DFT results

| Compound | Space group | Method | Remark | Energy of formation [eV/atom] | lab value |
|---|---|---|---|---|---|
| ordered MnPS₁.₅Se₁.₅ | R3, No. 146 | SCAN | doubtful: it includes the strain energy of another functional's geometry | -0.57 | - |
| Nb₅Ni₄Si₄ | I4/m, No. 87 | PBE | - | -0.66 | - |
| scandium(III) fluoride | Pm-3m, No. 221 | LDA | - | -4.17 | formation enthalpy -1629.2 kJ/mol (298 K) |
| CuAsCl4 | C2/m | PBE+D3(BJ) | - | -0.56 | - |
| GaNbS₄ | P-6m2, No. 187 | LDA | doubtful: it includes the strain energy of another functional's geometry | -0.69 | - |
| GeSc₂Se₂Te₂ | I-4m2, No. 119 | PBEsol | - | -0.96 | - |
| dicopper antimonide | P4/nmm, No. 129 | PET-OMat-S (machine-learned potential) | - | 0.01 | formation enthalpy -11.7 kJ/mol (298 K) |
| Nb₃Ga₂ | P4/mbm, No. 127 | rSCAN | doubtful: it includes the strain energy of another functional's geometry | -0.45 | - |
| Al₃Co | Pm-3m, No. 221 | PBE | - | -0.22 | Al3Co (phase not stated): formation enthalpy -36.4 kcal/mol (298 K) |
| HfSeTe | P3m1 | rSCAN | doubtful: it includes the strain energy of another functional's geometry | -1.25 | - |
| HfTaSiGe | Pm, No. 6 | PBEsol | - | -0.52 | - |
| AuCu5Sn6 | P-3m1 | PBEsol | - | -0.10 | - |